[transition-state theory on r2SCAN+rVV10] P adatom on Cu(100) (remark: this method missed its lab check on barriers): single-path hopping rate in the most favorable direction at 25 °C = 1.3e-07 s⁻¹, single-path hopping rate in the most favorable direction at 100 °C = 0.0012 s⁻¹, single-path hopping rate in the most favorable direction at 250 °C = 38 s⁻¹, single-path hopping rate in the most favorable direction at 400 °C = 12000 s⁻¹